[MACE-MPA-0 (machine-learned potential)] LiBiF4 (No. 88), (001) surface, thickness t = 5.6 Å: γ_surf = 0.5 J/m2
[LDA] anti-B-sesquioxide-type Mg3N2, (100) surface, thickness t = 15.3 Å: ionization potential = 4.4 eV
[GGA-PBEsol] Sc2PAs (No. 166): density of states N(E) averaged over approximately E_F ± 0.2 eV = 0.142 states/eV per atom
[r²SCAN+SOC] TaRuRh2 (P4/mmm), neutral Rh-on-Ta antisite, 32-atom cell, from the pure elements (remark: doubtful: it includes the strain energy of another functional's geometry): energy of formation = 2.7 eV
[HSE06] Sr2Mn2SnO8 (C2/m): average volume per atom = 13 Å³/atom
[r²SCAN] Y2PdAg (No. 123), neutral Y monovacancy, supercell of 32 atoms: avg. 1NN radial relaxation around the defect (+ outward, − inward) = -0.019 angstrom, maximum atomic displacement in the host lattice = 0.754 angstrom
[GGA-PBEsol] Mg6RhAg (No. 139), (100) surface, thickness t = 11.4 Å: density of states N(E) averaged over approximately E_F ± 0.2 eV = 0.436 states/eV per atom
[HSE06] EuFeO3 (No. 62), (100) surface, thickness t = 5.3 Å (remark: not the ground state; doubtful): CBM depth below vacuum = 4.6 eV
[HISS] Ti2Co2In (P4/mbm), (100) surface, 10.5 Å film: WF = 3.6 eV
[GGA-PBEsol] Ga4B3As7 (No. 8), neutral As monovacancy (site 6 of 7), vs. pure elements, 42 atoms/cell (remark: doubtful): energy of formation = 1.8 eV
[r²SCAN] IrPt7 (Fm-3m), neutral Ir vacancy, 32-atom cell: density of states N(E) averaged over approximately E_F ± 0.4 eV = 1.488 states/eV per atom
[rSCAN] TaNbN2 (No. 164): density of states N(E) averaged over approximately E_F ± 0.4 eV = 0.277 states/eV per atom
[GGA-PBEsol] V2Se3 (Cm), Mn substituting for V (site 2 of 3), 1 in 12 (remark: doubtful: the cells may be in different spin or electronic states, so their differences needn't come from the stated change): substitutional energy = 1.0 eV
[HSE06] Li3RhH4 (No. 63), Rh-site Co, 1-in-8 replacement: substitutional energy = 1.7 eV
[evGW@r²SCAN] NaIn2GaI4 (No. 10): calculated largest gap near E_F = 2.378 eV, calculated energy separation between the highest filled and lowest empty states = 2.378 eV
[r²SCAN+D3(BJ)-ATM] PdCuGaO4 (No. 74), neutral Cu monovacancy, vs. pure elements, 28 atoms/cell (remark: doubtful: it includes the strain energy of another functional's geometry): energy of formation = 1.7 eV
[HSE06] hexagonal InGaO3 (P63/mmc), Al substituting for In, 1 in 8: calculated largest gap near E_F = 3.329 eV, calculated energy separation between the highest filled and lowest empty states = 3.329 eV [lab value: undoped InGaO3 (β-Ga2O3 type, C2/m): band gap 3.3 eV (approximate)]
[HSE06] CsZnInCl6 (No. 149): enthalpy of formation = -1.5 eV/atom
[GGA-PBEsol] GaAl5P2As4 (No. 156), neutral antisite Al on the P sublattice (next to 4 Al), supercell of 48 atoms (remark: doubtful): total spin moment m_s of the cell = 0.222 μB, maximum local spin moment = 0.035 μB
[r²SCAN] RbInP (No. 12), (010) surface, thickness t = 4.2 Å: ionization potential = 2.2 eV
[GGA-PBEsol] cubic Laves phase YCo2: density of states N(E) averaged over approximately E_F ± 0.4 eV = 1.245 states/eV per atom, spin polarisation near the Fermi level = -46.69 %, maximum local spin moment = 1.034 μB
[LAK] Si2As2O (No. 36): energy at which optical absorption first reaches 10 per micrometre = 2.872 eV, reflectance R at λ = 589 nm = 26.29 %, index of refraction n for 589 nm light = 3.103, imaginary part of the refractive index at 589 nm = 0.054, index of refraction n for 193 nm light = 1.866, imaginary part of the refractive index at 193 nm = 2.062
[PET-OMat-S (machine-learned potential)] Ba3Zn4Ga2 (No. 12), neutral Ga monovacancy, vs. pure elements, 27 atoms/cell: energy of formation = 0.9 eV
[r²SCAN] Sr2O5I (No. 5), (100) surface, thickness t = 13.6 Å: γ_surf = 1.0 J/m2
[r²SCAN+SOC] Y7LuAsP3Te4 (No. 5), intermediate pair configuration (remark: doubtful: it includes the strain energy of another functional's geometry): pair interaction energy (negative = attractive) = -0.010 eV
[RS-DDH] Ca3Nb2O8 (No. 12): calculated E_gap = 6.6 eV
[vdW-DF-C09] Pt4AgTe8 (No. 119): density of states N(E) averaged over approximately E_F ± 0.4 eV = 0.432 states/eV per atom
[GGA-PBEsol] Ba3W2O9 (R-3c), Cs substituting for Ba, 1 in 6: total spin moment m_s of the cell = 1 μB, maximum local spin moment = 0.277 μB
[mBEEF] Ta2CSb2 (No. 166), Ta-site W, 1-in-14 replacement: density of states N(E) averaged over approximately E_F ± 0.4 eV = 0.427 states/eV per atom
[r²SCAN] In2Ga4P3Sb3 (P3m1), neutral Ga-on-P antisite (next to 3 Ga and 1 In), 48-atom cell: avg. 1NN radial relaxation around the defect (+ outward, − inward) = -0.025 angstrom, maximum atomic displacement in the host lattice = 0.081 angstrom
[HSE06] CsHg2GaSe4 (No. 23), (100) surface, thickness t = 13.3 Å: γ_surf = 0.3 J/m2
[HISS] Sc4Pt2AgZn (No. 166), (11-20) surface, thickness t = 11.6 Å: calculated E_gap = 0.0 eV